Simulation summary

Crystal & Space group & Case & Functional & Volume [Å³ per atom] \\
\hline
Sn$_{3}$Ge$_{5}$ & P3m1, trigonal & +2% uniaxial strain along [1-100] & GFN1-xTB (tight binding) & 27.4 \\
GeH & P4$_{2}$/mmc, tetragonal & - & DFT (LDA) & 11.4 \\